First-principles data

| Crystal | Symmetry | System | Functional | Remark | Result |
|---|---|---|---|---|---|
| gaseous WH2F4 | - | name: tetrafluorodihydridotungsten | ωB97M-V//ωB97X-D3(BJ) | - | H 1s share of the orbital emptied by vertical ionization 36 %; F 2p share of the orbital emptied by vertical ionization 32 %; W 5d share of the orbital emptied by vertical ionization 29 %; root-mean-square radius of the orbital emptied by vertical ionization 1.6 Å |
| two layers of pseudomorphic Ru on Cu(111) | - | - | RPBE | the added element's arrangement is assumed | work function 4.71 eV |
| N vacancy near the interface of SiO$_2$ on Si$_3$N$_4$ | - | 3.6 Å into the amorphous Si3N4 from interface 2, at a site bonded to 3 Si | HSE06 | one site in one model | net spin moment (charge state -2) 1 μB; shortest distance across the vacancy, Si-Si (charge state -2) 3.18 Å; largest Hirshfeld spin of one atom, on Si (charge state -2) 0.18 μB |
| Si–Si oxidation by HO$_2$⁻(aq) in silicon modeled as the Si(OH)$_3$-SiH$_3$ cluster | - | 4 further explicit waters, etchant at 1 mol/L, multistep oxidation | B3LYP-D4/C-PCM | this method missed its lab check | Gibbs energy rise at 25 °C (between the two points that set ωB97M-V's barrier) 50.3 kJ/mol |
| process WF$_3$(NH$_2$)(g) + e⁻ → WF$_2$(NH$_2$)(g) + F⁺(g) + 2e⁻ | - | - | PBE0-D3(BJ)//ωB97X-D3(BJ) | not checked against measurements; a ground state's spin is unsure | thermochemical threshold energy at 0 K 22.49 eV |
| isolated system of one neutral beryllium atom and one neutral ruthenium atom | - | lowest electronic state found, positive if the Ru end is positive | scalar-relativistic r²SCAN | - | dipole moment (0.4 Å apart) 2.26 D; dipole moment (0.45 Å apart) 2.54 D; dipole moment (0.5 Å apart) 2.80 D; dipole moment (0.6 Å apart) 3.17 D; dipole moment (0.7 Å apart) 3.25 D; dipole moment (0.8 Å apart) 3.06 D |
| 2H-MoTe$_2$ (P63/mmc) substitutionally doped with niobium to 4.1×10²⁰ cm⁻³ (3.12% of the molybdenum sites) | - | bulk layered crystal, periodic array of neutral dopants, at the undoped r2SCAN+rVV10 lattice, no spin-orbit coupling | LAK on r²SCAN+rVV10 geometries | not checked against measurements | shift of the valence band edge on doping (aligned at the host's cores) 0.040 eV; spectral weight kept by the valence band edge 97 %; share of the valence band edge on Nb 2.7 %; shift of the conduction band edge on doping (aligned at the host's cores) 0.020 eV; spectral weight kept by the conduction band edge 99 %; share of the conduction band edge on Nb 0.9 % |
| alpha-Ti | P63/mmc | N migration by the interstitial mechanism, path: the lowest for long-range travel | PBEsol | this method missed its lab check | lowest principal value of the saddle's elastic dipole less the ground state's orientation average (positive if it expands the crystal) -5.1 eV; middle principal value of the saddle's elastic dipole less the ground state's orientation average (positive if it expands the crystal) -1.5 eV; highest principal value of the saddle's elastic dipole less the ground state's orientation average (positive if it expands the crystal) 7.6 eV |
| (2×1)-reconstructed Ge(100) surface with each dimer atom capped by a single H | - | etch step (*Ge)2(*GeH)GeH + H2O(g) → (*Ge)2(*GeH)Ge(OH) + H2(g) (H2O replacing H), 1.28 nm² cell | r²SCAN+rVV10 | - | Ge-O distance at the transition state (a bond that the reaction forms) 2.06 Å; H-H distance at the transition state (a bond that the reaction forms) 1.07 Å; O-H distance at the transition state (a bond that the reaction breaks) 1.19 Å; Ge-H distance at the transition state (a bond that the reaction breaks) 1.95 Å; lower bound on the transition state's imaginary frequency 1319 cm-1 |
| gas-phase dissociation GeH(OMe)⁻ → GeH⁻ + OCH3 | - | - | ωB97M-V//ωB97X-D3(BJ) | not checked against measurements | dissociation energy at 0 K 3.23 eV |
| a-In-Ga-O (cation ratio In:Ga = 2:1) | - | In atom (bonded to 5 O; 2.90 Å from the defect) at interstitial H (charge +1; as a hydroxyl; nearest metals Ga at 2.5 Å, Ga at 2.6 Å, In at 2.7 Å, In at 2.8 Å and In at 2.9 Å) | LAK on r²SCAN geometries | such values missed their lab check, which had only other elements; a learned potential made the glass | quadrupole coupling C_Q of ¹¹⁵In 266 MHz |
| extra copper atom in organosilicate glass (SiCOH) in which every Si bears one methyl group | - | charge -1, Fermi level at mid-gap, mean over cells' lowest sites | r²SCAN+rVV10 on r²SCAN geometries | not checked against measurements; the glass is a bond-switching model | solution energy (against bulk Cu) 3.92 eV; solution energy (against a free Cu atom) -0.21 eV |
| the aqueous cleavage of the Ga-N bond of GaCl2(H2O)-NH2 (a cluster model of GaN) by water | - | 3 further explicit waters, in pure water, hydrolysis | ωB97M-V/C-PCM//B3LYP-D4 | this method missed its lab check; the change with temperature is unreliable; the metal has fewer neighbors than in many solids, so may react far more easily than its film; the metal may hold too few waters; ωB97M-V's barriers on metals are below measured ones | log10 of the Eyring rate per bond in s⁻¹ (80 °C, in pure water) 5.1; log10 of the Eyring rate per bond in s⁻¹ (160 °C, in pure water) 5.2 |
| hydroxyl-covered (0001) face of hexagonal La$_2$O$_3$ with an areal density of 10.0 OH nm⁻² | - | reaction O-Hf(NEtMe)3* + H2O → O-Hf(NEtMe)2(OH)* + HNEtMe (co-reactant's ligand exchange; following O-H* + Hf(NEtMe)4 → O-Hf(NEtMe)3* + HNEtMe; the grafted Hf is bonded to one O and one OH of the surface), 1.20 nm² cell | ωB97M-V//r²SCAN+rVV10 | r2SCAN+rVV10 missed its lab check on barriers; the barrier may be largely the molecule's release from another site | activation barrier (from the adsorbed state) 0.31 eV; transition-state energy (relative to the separated reactants) -0.44 eV; reverse barrier (from the adsorbed products) 0.84 eV; overall barrier (largest rise from any state to a later one, desorption included) 0.68 eV |
| clean W(110) | - | surface W atom (bonded to 10 W, and to S of the adsorbate; level with the adsorbate-free surface's top heavy atom; one of 2 alike) beside reacted BuSH (split into C4H9S (on W) and H (on W)), coverage 0.88 per nm² | r²SCAN on r²SCAN+rVV10 geometries | other products may be lower | Bader charge of W (ground state) 0.14 e; Bader charge of W (with the core hole, counting its charge) -0.43 e |
| gas-phase reaction Y(nPr)Cl2 → YCl2 + nPr | - | - | PBE0-D3(BJ) | - | Y-C distance to the leaving ligand in the reactant 2.287 Å; total Wiberg-Mayer bond order to the leaving ligand 0.78; relaxed force constant of the bond that breaks 168 N/m; Bader charge on the leaving ligand in the reactant -0.57 e; electronic dissociation energy to unrelaxed fragments 314 kJ/mol |
| zinc-blende aluminum monophosphide | F-43m | O dopant on a P site, charge -1, O relaxed off the site, no free-carrier scattering, 1e20 defects/cm³ | r²SCAN + T-matrix and Boltzmann transport | this method missed its lab check on dopants that give free carriers; the defect's scattering is probably a little low | lattice thermal conductivity at 200 K 70.0 W/(m K); lattice thermal conductivity at 400 K 39.4 W/(m K); lattice thermal conductivity at 600 K 28.4 W/(m K) |
| gas-phase dissociation Cu(NEt2) → Cu + NEt2 | - | - | r²SCAN-D4//ωB97X-D3(BJ) | not checked against measurements | bond dissociation energy at 0 K 2.00 eV |
| a-Ga-Zn-O (cation ratio Ga:Zn = 1:2) | - | Zn atom (bonded to 5 O; 2.64 Å from the defect) at interstitial H (charge +1; as a hydroxyl; nearest metals Ga at 2.4 Å, Zn at 2.5 Å, Zn at 2.6 Å, Ga at 2.8 Å and Zn at 3.1 Å) | LAK on r²SCAN geometries | such values missed their lab check; a learned potential made the glass | quadrupole coupling C_Q of ⁶⁷Zn 35.7 MHz |
| H-containing amorphous SiBCN (8 at.% H, simulated as Si$_{28}$B$_{24}$N$_{54}$C$_8$H$_{10}$) | - | reaction B-C + NH3 → B-NH2 + H-C of one molecule with one B-C bond, at one 1.64 Å bond picked for a low transition state and for a low product, with the attacked B bonded to 1 N and 2 C, and the leaving C to 2 B and 2 Si at angles of 91°, 117° and 121° to the bond, in the product | r²SCAN+rVV10 | the glass is a bond-switching model | distance from the attacked B to the leaving C 2.99 Å; distance from the attacked B to the molecule's N 1.41 Å; distance from the molecule's N to the transferred H 2.54 Å; distance from the leaving C to the transferred H 1.10 Å |
| the Al vacancy on Al/Cu-terminated C2/m CuAl(100) | - | ideal cut, lowest-energy termination, cell with β = 125° | PBEsol + transition-state theory with r²SCAN vibrations | the same calculation in r2SCAN missed its lab check on pure metals' adatoms; its lowest form is Al vacancy plus Cu vacancy plus Cu adatom; this ideal face wouldn't be stable in equilibrium | log10 of the defect's own diffusion coefficient in cm²/s at 300 °C (along [0-10]) -9.9; log10 of the surface mass-transport diffusivity δD in cm³/s at 100 °C (along [0-10], stoichiometric crystal) -31.2; log10 of the surface mass-transport diffusivity δD in cm³/s at 300 °C (along [0-10], stoichiometric crystal) -23.6; log10 of the surface mass-transport diffusivity δD in cm³/s at 400 °C (along [0-10], stoichiometric crystal) -21.5 |
| gas-phase dissociation CuCp(PH3) → Cu(PH3) + Cp | - | - | PBE0-D3(BJ)//ωB97X-D3(BJ) | not checked against measurements | bond dissociation energy at 0 K 3.48 eV |
| *SiFI$_2$ → *SiFI + *I on the Ni/Si-terminated NiSi(111) facet | - | - | harmonic transition-state theory on r²SCAN+rVV10//rev-vdW-DF2 | the same calculation in rev-vdW-DF2 missed its lab check on barriers; the surface itself rearranges; an adsorbate has partly split | log10 of the backward rate constant in s⁻¹ (300 °C, per site at unit coverages) 3.4 |
| α-cristobalite SiO2(101) with 4.9 single silanols per nm² | - | C atom (in C6H17HfN2O; bonded to 3 H and N; 3.1 Å above the adsorbate-free surface's top heavy atom) of the adsorbed product of the step O-Hf(NEtMe)3* + H2O → O-Hf(NEtMe)2(OH)* + HNEtMe (earlier: Hf(NEtMe)4 binds at O-H and loses NEtMe as HNEtMe), coverage 0.61 per nm² | r²SCAN+rVV10 | the product may have lower forms | bond length C-H 1.10 Å; bond length C-N 1.45 Å |
| reaction TiF$_2$(OH)(g) + e⁻ → TiF(OH)⁺(g) + F(g) + 2e⁻ | - | - | PBE0-D3(BJ)//ωB97X-D3(BJ) | not checked against measurements | thermochemical threshold energy at 0 K 13.53 eV |
| a-In-Zn-O (cation ratio In:Zn = 1:2) | - | O atom (bonded to 4 Zn; 3.89 Å from the defect) at an O vacancy (charge 0; the missing O was bonded to 2 In and 3 Zn; nearest metals Zn at 2.0 Å, In at 2.0 Å, Zn at 2.1 Å, In at 2.2 Å and Zn at 2.5 Å) | r²SCAN | not checked against measurements; a learned potential made the glass; it may ionize in a larger cell; with the core hole its sign may differ | initial-state O 1s binding-energy shift (relative to its element's mean in the defect-free film) 0.29 eV; initial-state O 1s binding-energy shift (relative to the same atom without the defect) -0.13 eV |
| reaction Rh(Cp)* → Rh* + (Cp)* on Al/Rh-terminated RhAl(110) | - | - | harmonic transition-state theory on optB88-vdW//rev-vdW-DF2 | the same calculation in rev-vdW-DF2 missed its lab check on barriers; a much lower path may exist; DFT didn't follow the whole path | log10 of the forward rate constant in s⁻¹ (200 °C) -6.4; log10 of the forward rate constant in s⁻¹ (300 °C) -3.1; log10 of the forward rate constant in s⁻¹ (400 °C) -0.7; log10 of the backward rate constant in s⁻¹ (300 °C, per site at unit coverages) 4.6 |
| cubic gallium monoarsenide | F-43m | primary knock-on arsenic atom, bonded to 4 Ga, 144-atom cell at 0 K, kicked along [0.17 -1 0.01], 48° from pointing at a bonded neighbour, on a line that passes 1.6 Å from the Ga atom 4.4 Å ahead | r²SCAN molecular dynamics | not checked against measurements | energy stored in the relaxed damage (after a recoil of 15.7 eV) 7.42 eV; energy stored in the relaxed damage (after a recoil of 17.2 eV) 7.30 eV |
| wurtzite gallium mononitride | - | Sr dopant on a Ga site, charge -1, no free-carrier scattering, 1e20 defects/cm³ | HSE06 (partly with r²SCAN force constants) + T-matrix and Boltzmann transport | the same calculation in r2SCAN missed its lab check on dopants that give free carriers; from a small supercell, whose images affect the defect strongly | mean phonon-defect scattering rate from the mass change alone (1 THz) 0.0029 ns⁻¹; mean phonon-defect scattering rate from the mass change alone (1.5 THz) 0.016 ns⁻¹; mean phonon-defect scattering rate from the mass change alone (2 THz) 0.055 ns⁻¹; mean phonon-defect scattering rate from the mass change alone (3 THz) 0.40 ns⁻¹; mean phonon-defect scattering rate from the mass change alone (4 THz) 2.8 ns⁻¹; mean phonon-defect scattering rate from the mass change alone (6 THz) 6.6 ns⁻¹ |
| gas-phase reaction SiH2(NMe2)2 → SiH(NMe2)2 + H | - | - | a collision-limit estimate on PBE0-D3(BJ) | not checked against measurements | log10 of an upper bound on the high-pressure rate constant in s⁻¹ (200 °C) -23.1; log10 of an upper bound on the high-pressure rate constant in s⁻¹ (300 °C) -16.1; log10 of an upper bound on the high-pressure rate constant in s⁻¹ (400 °C) -11.1 |
| cubic titanium(III) nitride | Fm-3m | (221) face, unreconstructed, vicinal to N-ended (111), second lowest-energy edge termination in PBEsol at midway chemical potentials, whose least coordinated atom is N with 2 neighbours, with 0.33 more N atoms per period than the crystal and its terraces would have | RPBE on rescaled PBEsol geometries | not checked against measurements; a single point with large forces left, so relaxing it would change the energy; may include a rearrangement that the flat terrace's cell can't make | surface energy (chemical potentials midway between the pure elements' limits) 3.94 J/m2 |
| Si(110) surface with all other surface sites capped by H | - | reaction BH3(g) → BH2* + H* (dissociative adsorption) at two bonded surface atoms (bare Si and bare Si), 1.25 nm² cell | HSE06-D3(BJ)//r²SCAN+rVV10 with a CCSD(T) cluster correction | not checked against measurements | reaction energy (from the separated reactants to the product) -2.10 eV |